C substituting for Si at the coincidence interface of Si-terminated NiSi2(111) with Ti-terminated TiN(111), solute coverage 1 atom per 0.88 nm², 7:12 coincidence cell, 10.9° rotation, TiN strained -2.8% and -2.8% by r2SCAN (remark: not checked against measurements; an idealized interface, with no sites tried inside the TiN; the conductor would break within itself first) -> impurity segregation energy to the cleaved TiN face from substitutional solution in bulk NiSi₂ (negative favours segregation) -2.74 eV